Crystal, Symmetry, Case, Method, Remark, Result
clean W(110), -, "tetrakis(dimethylamido)hafnium adsorbed on a full inhibitor layer of thiophene (bound by thiophene → C4H4S*; 2.7 per nm²), less one molecule per cell,, supercell area of 1.48 nm²", transition-state theory on rev-vdW-DF2//r2SCAN+rVV10, not checked against measurements; with estimated vibrations, Arrhenius activation energy for molecular desorption (250 °C) 0.83 eV; log10 of the first-order rate constant for molecular desorption in s⁻¹ at 150 °C 9.2; log10 of the first-order rate constant for molecular desorption in s⁻¹ at 250 °C 11.1; log10 of the first-order rate constant for molecular desorption in s⁻¹ at 350 °C 12.4
gaseous Sn(NH2), -, name: amidotin, B2GP-PLYP-D3(BJ)//ωB97X-D3(BJ), not checked against measurements, IP_vert 6.58 eV; adiabatic IP 6.56 eV; EA_vert 0.32 eV; AEA 0.51 eV; anion vertical electron detachment energy (VEDE) 0.71 eV
a-Si3N4 surface bearing 4.3 NH2 groups and 4.3 NH groups per nm², -, "imidazole adsorbed, supercell area of 1.16 nm²", transition-state theory on HSE06-D3(BJ)//r2SCAN+rVV10, not checked against measurements; one patch of a glass that a learned potential made; the slab has a lower form, Arrhenius activation energy for molecular desorption (250 °C) 0.91 eV; log10 of the first-order rate constant for molecular desorption in s⁻¹ at 150 °C 6.2; log10 of the first-order rate constant for molecular desorption in s⁻¹ at 250 °C 8.3; log10 of the first-order rate constant for molecular desorption in s⁻¹ at 350 °C 9.7; log10 of the first-order rate constant for molecular desorption in s⁻¹ at 450 °C 10.7
alpha-quartz SiO2, P3221, "point defect As_O, overall spin moment 0 μB when the defect charge is +1, 1 μB when it is 0", HISS, the spin is unsure; a lower state was found; this method missed its lab check, transition level ε(+/0) measured from the VBM 3.14 eV; donor ionization energy (+/0) 5.83 eV
"SiH2(GeH3)-H + HF2⁻ (aqueous Si-H cleavage, SiGe cluster model)", -, "explicit solvation by 3 further H2O, 1 mol dm⁻³ etchant, by an associative mechanism", r2SCAN-D4/SMD//B3LYP-D4, this method missed its lab check; the change with temperature is unreliable, log10 of the pseudo-first-order Eyring rate constant per bond in s⁻¹ at 80 °C and 1 mol/L etchant 2.3
decomposition of chemisorbed or physisorbed Ti(NH2)F2 to surface-bound Ti(NH)F2 and H on N/Ti-terminated TiN(100), -, -, optB88-vdW//rev-vdW-DF2, this method puts whole depositions too far uphill, reaction energy at infinite separation of the adsorbed species 0.39 eV
cubic NiAl, Pm-3m, point defect Ag_Ni, r2SCAN + defect scattering theory, not checked against measurements; may not be converged with the cell's size, "residual resistivity increase per at.% of defects, dilute limit 0.764 μΩ cm per at.%"
dissociation of Mo(NH2)F5* into MoF5* and NH2* on Mo/N-terminated β-Mo2N(001), -, -, RPBE//rev-vdW-DF2, this method puts whole depositions too far uphill, reaction energy at infinite separation of the adsorbed species -1.53 eV
amorphous GaZnO_x (Ga/Zn = 1/2), -, "O atom (bonded to 4 Zn; 2.94 Å from the defect) at an O vacancy holding one H (charge +1; as H on metal; the missing O was bonded to 4 Zn; nearest metals Zn at 1.8 Å, Zn at 2.0 Å, Zn at 2.5 Å, Zn at 3.0 Å and Ga at 3.0 Å)", DFT-r2SCAN, such values missed their lab check; a learned potential made the glass, ¹⁷O C_Q 2.28 MHz; ηQ 0.15
amorphous In-Ga-Zn oxide (In:Ga:Zn = 1:3:6), -, "O atom (bonded to 1 Ga and 2 Zn; to 1 Ga and 3 Zn without the defect; 3.47 Å from the defect) at interstitial H (charge -1; as H on metal; nearest metals Zn at 1.6 Å, Zn at 1.7 Å, Zn at 2.7 Å, Zn at 3.0 Å and Zn at 3.0 Å)", DFT-r2SCAN, "not checked against measurements; a learned potential made the glass; usually not the lowest form at this charge; without the cell's charged background, about 0.2 eV higher per unit of positive charge; with the core hole its sign may differ", "O 1s binding energy shift without final-state effects, relative to the O average in the defect-free film -0.08 eV; O 1s binding energy shift in the initial-state approximation, relative to the same atom without the defect -0.32 eV"
amorphous GaZnO_x (Ga/Zn = 1/5), -, "O atom (of a hydroxyl; neighbours Zn at 2.00 Å (which has 4 O), Zn at 2.11 Å (4 O), Zn at 2.14 Å (4 O); H at 0.972 Å; 0.97 Å from the defect) at interstitial H (charge +1; as a hydroxyl; nearest metals Zn at 2.4 Å, Zn at 2.5 Å, Zn at 2.5 Å, Zn at 2.6 Å and Zn at 2.6 Å)", HSE06 on r2SCAN geometries, such values missed their lab check; a learned potential made the glass, ¹⁷O C_Q -6.57 MHz; ηQ 0.12
amorphous TiO2 film surface with an areal OH density of 4.1/nm², -, "reaction O-H* + Ru(EtCp)(NC4H4) → O-Ru(NC4H4)* + EtCpH (Ru(EtCp)(NC4H4) = (ethylcyclopentadienyl)(pyrrolyl)ruthenium), supercell area 1.46 nm², p_gas = 10 Pa", transition-state theory on r2SCAN+rVV10, "this method missed its lab check on sticking probabilities; one patch of a glass that a learned potential made; other bonds change too; the product can fall back, so it assumes a further step that takes 1 s; the saddle may be that of another motion; with estimated vibrations", "log10(r_net / s⁻¹) per site at 150 °C, competing reactions neglected -19.3; log10(r_net / s⁻¹) per site at 250 °C, competing reactions neglected -15.6; log10(r_net / s⁻¹) per site at 350 °C, competing reactions neglected -14.6; log10(r_net / s⁻¹) per site at 450 °C, competing reactions neglected -14.6"
gaseous SiH(OMe)2⁺, -, "singlet, cation of: hydridodimethoxosilicon", ωB97X-D3(BJ), -, charge on the Si atom from Hirshfeld population analysis (HPA) 0.83 e; Hirshfeld atomic charge of the terminal H on the Si centre 0.03 e; Hirshfeld partial charge of each methoxide ligand 0.07 e
the reaction CH3NCH2* → CH3NCH* + H* on Al-terminated θ-CuAl2(001), -, -, rev-vdW-DF2, not checked against measurements, reaction energy at infinite separation of the adsorbed species 0.74 eV
NaCl-type GaN with In substituting 25% of the cations, -, "stress-free, Ga36In12N48 SQS supercell, one configuration", HSE06 on r2SCAN+rVV10 geometries, not checked against measurements, "valence band offset relative to the wurtzite phase (anion-aligned) 0.15 eV; lowest unoccupied level relative to that of the wurtzite phase, aligned at the anions 0.06 eV"
borosilicate glass with an atomic ratio B:Si = 4:15 (modeled as Si30B8O72), -, "reaction B-O + HF → B-F + H-O of one molecule with one B-O bond, at one 1.37 Å bond of the attacked BO3 unit, selected for low transition-state energy, the leaving O bridging 1 B and 1 Si at an angle of 124°", r2SCAN on r2SCAN+rVV10 geometries, not checked against measurements; the glass is a bond-switching model, energy of the molecular precursor state relative to the gas-phase molecule plus the empty glass -0.45 eV